LAK on r2SCAN geometries run on a-InGaZnO4 (cooling rate 3 K/ps), O atom (bonded to 2 In and 2 Zn at 1.97 to 2.18 Å), defect-free, quenched sample 3 (remark: such values missed their lab check; a learned potential made the glass) finished: nuclear quadrupole coupling constant C_Q of ¹⁷O = -1.84 MHz